Simulation summary

We ran HSE06 on Pb8Te (001) in I4/mmm (7.5 Å film) and found that its calculated energy gap is 0.00 eV.
When C substituting for As in Cd2Ge2P3As in C2 (1 in 4) is calculated with r2SCAN (remark: doubtful), the substitution energy E_sub is 3.00 eV.
When the (010) surface of InGaAl3Sb5 in Imm2 (4.4 Å film) is calculated with HSEsol, the calculated lowest direct band-gap energy E_dir is 1.648 eV.
When Ge-site Al (Al_Ge) (site 1 of 2) in CuInGe2O6 in R3 (1 in 8) is calculated with PBEsol, the DOS within ~0.4 eV of EF is 0.659 states/eV per atom.
When Se-site P (P_Se) (next to 1 Sb and 2 Y) in K2YSbSe4 in P2/m (1 in 16) is calculated with PBEsol, the substitution energy E_sub is 2.34 eV.
We ran MACE-MPA-0 (machine-learned potential) on Au2Rh2Ge2Se5S3 in Cm and found that its polycrystalline shear wave velocity is 1.898 km s⁻¹ and its Debye temperature from elastic wave velocities is 230.6 K.
When a neutral vacancy on the Al sublattice (V_Al) (next to 9 Al, 2 La and 1 Rh) in LaRhAl11 in P-1 (26-atom cell) is calculated with r2SCAN, the DOS within ~0.4 eV of EF is 0.385 states/eV per atom.
When Sc3Pt2Sn3 in P-62m is calculated with SOGGA (remark: doubtful: it includes the strain energy of another functional's geometry), the formation energy from the elements is -0.96 eV/atom.
We ran r2SCAN on a neutral vacancy on the Sb sublattice (V_Sb) (4-fold site) in LaCuPdSb2 in P4/nmm (40-atom cell) and found that its DOS within ~0.4 eV of EF is 0.394 states/eV per atom.
We ran r²SCAN+SOC on a neutral vacancy on the Au sublattice (V_Au) (4-fold site) in La2RhAu3Zn4 in P-4m2 (30-atom cell) and found that its DOS within ~0.4 eV of EF is 0.565 states/eV per atom.
When a sheet of RhTeBr in P21/m (1 layer) is calculated with LDA, the ionization potential (IP) is 6.00 eV.
When a (101)-oriented film of Sc5Pd4Al (about 10 Å thick ({510} on the underlying cubic axes), with Ni for the outermost Pd) is calculated with HSE06, the calculated energy gap is 0.00 eV.
When MgHfSb (001) in P4/nmm (7.3 Å film) is calculated with PBEsol (remark: doubtful), the DOS within ~0.2 eV of EF is 0.319 states/eV per atom.
We ran MACE-MPA-0 (machine-learned potential) on LiZnPO4 (100) in I-4 (4.7 Å film) and found that its surface energy per unit area is 0.62 J m⁻².
We ran r2SCAN on Mg4Ag3 (100) in I4/mmm (8.3 Å film) and found that its mean nearest-neighbor separation is 2.813 Å, its height difference between the highest and lowest nuclei in the film is 6.853 Å and its minimum atomic pair distance r_min is 2.793 Å.
We ran LDA on Mg6In2Ga (10-10) in P-62m (13.9 Å film) (remark: doubtful: it includes the strain energy of another functional's geometry) and found that its surface energy per unit area is 0.72 J m⁻².
We ran PBEsol on a neutral Na vacancy in KNaSmNbO5 in P4/nmm (36-atom cell, from the pure elements) and found that its defect formation energy is 3.09 eV.
When tetragonal CsO2 (001) (7.1 Å film) is calculated with r2SCAN, the surface energy per unit area is 0.13 J m⁻².
When Pt-site Re (Re_Pt) in A15 Cr3Pt (25% Re) is calculated with r2SCAN, the a is 4.639 Å, the average of the 12 shortest interatomic distances from the doping site is 2.557 Å and the volume change per atom is 0.209 %.
When Nb5Au in P-1 is calculated with r2SCAN, the DOS within ~0.4 eV of EF is 0.882 states/eV per atom, the GH is 50.70 GPa, the Young's modulus (Voigt–Reuss–Hill average) is 139.3 GPa, the Poisson's ratio (Hill) is 0.374, the vL (polycrystal) is 4.967 km s⁻¹ and the polycrystalline shear wave velocity is 2.228 km s⁻¹.
We ran HSE06 on K2HfH6 (10-10) in P-62m (5.4 Å film) and found that its height difference between the highest and lowest nuclei in the film is 3.443 Å and its minimum atomic pair distance r_min is 1.950 Å.
We ran PET-OMat-S (machine-learned potential) on a neutral Cu vacancy (next to 8 Cu and 4 Ni) in Ni4Cu3 in I4/mmm (35-atom cell, Cu-rich) and found that its defect formation energy is 1.29 eV.
When neutral Fe on the Co site (Fe_Co) in Fe6CoSi in P4/mmm (32-atom cell) is calculated with r2SCAN, the mean outward displacement of first-shell atoms from the defect site is 0.012 Å and the largest atomic shift in the host crystal is 0.012 Å.
When the (110) surface of MgRuNiGa in F-43m (8.4 Å film) is calculated with HSE06 (remark: doubtful: it includes the strain energy of another functional's geometry), the surface energy per unit area is 1.79 J m⁻².